First-principles data

| crystal | space group | theory | result |
|---|---|---|---|
| β-Cr2N | P-31m, no. 162 | DFT-PBEsol | electronic DOS in a window of about ±0.2 eV centered on the Fermi energy 1.025 states/eV per atom |
| D019 Co3Mo | P6_3/mmc, no. 194 | PBEsol+SOC | electronic DOS in a window of about ±0.2 eV centered on the Fermi energy 0.832 states/eV per atom; highest spin moment of any atom 0.314 μB; largest orbital moment magnitude on any atom 0.011 μB |